ScAl$_{2}$B$_{6}$ (P6/mmm, #191) by r2SCAN => elongation of the equilibrium crystal habit 1, flatness of the Wulff construction 1.35, percentage of total facet area from the dominant form in the equilibrium morphology 61 %, surface energy weighted by Wulff facet area fractions 1.858 J/m2, formation energy of a 5-nanometer particle -0.205 eV per atom, sphericity of the Wulff shape 0.92
alpha-gallium germanium telluride by HSE06+D3 => magnetic moment per atom 0.00 μB per atom
Ta$_{2}$Cr$_{3}$Si (P6$_{3}$/mmc, #194), (11$\bar{2}$2)-oriented surface, no spin by r2SCAN => specific surface energy 3.31 J/m2
ThRh$_{2}$In$_{2}$ (Cmc2$_{1}$, #36), neutral V$_{\mathrm{Th}}$ defect by r2SCAN => vacancy-induced change in total magnetic moment 0.00 Bohr magnetons
Li$_{3}$OsO$_{4}$ (Cmmm, #65) by r2SCAN => theoretical density 6.60 g/cc, energy relative to the most stable decomposition products 65 meV/atom, energy of cohesion 4.77 eV per atom, DOS at E$_{F}$ 0.32 per eV per atom
double perovskite Ba2MgWO6 (Fm-3m), (110) surface by PBEsol => ionisation energy 5.63 eV
Pb$_{2}$CdBr$_{6}$ (P$\bar{3}$1m, #162) by r2SCAN+rVV10 => theoretical density 5.57 g/cc, energy relative to the most stable decomposition products 38 meV/atom, energy of cohesion 2.84 eV per atom
UZrC$_{2}$ (R$\bar{3}$m, #166), B$_{\mathrm{i}}$ defect by r2SCAN => binding energy E$_{b}$ of one inserted B atom -1.73 eV, V(host + one B atom) − V(host) 5.4 Å3, total magnetic moment of the cell with one extra B atom relative to the pristine cell 2.5 Bohr magnetons
ZnFeSi$_{2}$O$_{6}$ (C2/c, #15), (110)-oriented surface by r2SCAN+U+rVV10 => specific surface energy 1.08 J/m2
Pt$_{2}$MnAl (I4/mmm, #139), (100)-oriented surface by r2SCAN => vacuum work function 4.77 eV
Tm$_{2}$Ni$_{12}$As$_{7}$ (P$\bar{6}$, #174) by r2SCAN => bulk modulus B 163 GPa
In$_{2}$BiP (I$\bar{4}$2d, #122) by HSE06+D3 => enthalpy of formation -0.09 eV per atom
ZrSb (Cmcm, #63) by r2SCAN => elongation of the equilibrium crystal habit 1.11, flatness of the Wulff construction 1.115, percentage of total facet area from the dominant form in the equilibrium morphology 28 %, surface energy weighted by Wulff facet area fractions 1.11 J/m2, formation energy of a 5-nanometer particle -0.599 eV per atom, sphericity of the Wulff shape 0.92
FeRh4Ge2 (R-3m) by r2SCAN => magnetic moment per atom 0.62 μB per atom
orthorhombic YTiO$_{3}$ by r2SCAN => theoretical density 5.33 g/cc, energy relative to the most stable decomposition products 22 meV/atom, energy of cohesion 7.00 eV per atom
Zn$_{3}$Ga (Pm$\bar{3}$m, #221) by r2SCAN => magnetic moment per atom 0.00 μB per atom
PtPb$_{2}$ (I4/mcm, #140), compare: mixture by BEEF-vdW against the same mixture relaxed again (remark: relaxed again to a volume 9% larger than its try's) => formation energy from competing phases (BEEF-vdW) 16 meV/atom
RhPd$_{7}$ (Fm$\bar{3}$m, #225) by r2SCAN => enthalpy of formation 0.04 eV per atom
RbBa$_{2}$As$_{5}$ (Cmc2$_{1}$, #36) by r2SCAN+rVV10 => mean atomic volume 30.5 Å3/atom
InGa$_{7}$O$_{12}$ (P$\bar{1}$, #2) by HSE06 (on a learned potential's structures, which DFT didn't relax again where its forces were small, with any size correction from that potential's own relaxations, and in HSE06's lattice) => HSE06-calculated migration energy E$_{m}$ of Cu_i along the easiest route 0.379 eV
Sr$_{2}$Ir$_{3}$O$_{8}$ (C2/m, #12) by r2SCAN => energy to create one oxygen vacancy on a crystal facet 2.88 eV
YSc2Mg2 (Cmcm) by r2SCAN => bulk modulus B 48 GPa
Ba$_{24}$Mn$_{7}$O$_{36}$(AsO$_{4}$) (Imm2, #44) by r2SCAN+U => theoretical density 5.80 g/cc, energy relative to the most stable decomposition products 47 meV/atom
AsS$_{2}$ (C2, #5) by G₀W₀@r2SCAN => theoretical E$_{g}$^G₀W₀ 2.36 eV